First-principles data

Ba2O (100) surface [P4/nmm], 5.1 Å thick film | HSE06 | density of states within about 0.2 eV of the Fermi level 0.931 states/eV per atom
MgPd6Ga8, (10-11) surface slab, about 12 Å thick, orientation given in the ordered crystal's axes, with tin in place of the outermost gallium | LDA | density of states within about 0.2 eV of the Fermi level 0.350 states/eV per atom
Ca3Pd2As4 (001) surface [C2/m], 16.1 Å thick film | HSE06 | density of states within about 0.2 eV of the Fermi level 0.425 states/eV per atom
MnFe2Co3 [Cmmm] | r²SCAN | density of states within about 0.2 eV of the Fermi level 0.505 states/eV per atom | spin polarisation near the Fermi level -39.77 % | largest spin moment on one atom 3.308 μB
MgNi3 (0001) surface [P63/mmc], 4.1 Å thick film | HSE06 | density of states within about 0.2 eV of the Fermi level 0.299 states/eV per atom | spin polarisation near the Fermi level -14.04 % | largest spin moment on one atom 0.925 μB
ScNi2Cu4 [I4/mmm] | r²SCAN | density of states within about 0.2 eV of the Fermi level 0.528 states/eV per atom
Ir4Ni [R-3m], (0001) surface, 10.7 Å film | r2SCAN+rVV10 | density of states within about 0.2 eV of the Fermi level 1.482 states/eV per atom
Ti3In (111) surface [Pm-3m], 9.5 Å thick film | r2SCAN+SOC | density of states within about 0.2 eV of the Fermi level 1.401 states/eV per atom
Zr2MoSi6 (001) surface [C222], 13.4 Å thick film | r²SCAN | density of states within about 0.2 eV of the Fermi level 0.391 states/eV per atom
Ca4LaSe5, (001) surface slab, approx. thickness: 15 Å, orientation: {100} (parent cubic basis) | HSE06 | density of states within about 0.2 eV of the Fermi level 0.129 states/eV per atom
LaZn3Al (100) surface [I4mm], 6.5 Å thick film | r²SCAN | density of states within about 0.2 eV of the Fermi level 0.637 states/eV per atom
ScNiAlN [P4/nmm] | LDA | density of states within about 0.2 eV of the Fermi level 0.447 states/eV per atom
Pt5In2 (110) surface [Cccm], 11.9 Å thick film | PBEsol | density of states within about 0.2 eV of the Fermi level 0.561 states/eV per atom
La, (0001) surface slab, around 15 angstroms thick, outermost lanthanum swapped out for calcium | r²SCAN | density of states within about 0.2 eV of the Fermi level 2.140 states/eV per atom
La2PtAl [R3m] | r2SCAN+rVV10 | density of states within about 0.2 eV of the Fermi level 0.794 states/eV per atom | mean Fermi velocity 3.491 10⁵ m/s
Y4Zn3Sn (10-10) surface [R-3m], 4.4 Å thick film | PBEsol | density of states within about 0.2 eV of the Fermi level 0.919 states/eV per atom